Computed values

Calculations on a Ga vacancy near the interface of SiO2 on the polar faces of GaN (5.9 Å into the GaN from interface 1, the Ga face, (0001), of GaN against SiO2, at a site bonded to 4 N) with r2SCAN (remark: one site in one model; a metastable level in HSE06; a broken-symmetry spin state; the same calculation in HSE06 missed its lab check) yield a defect transition level (+1/0) above E_V of GaN of 0.07 eV.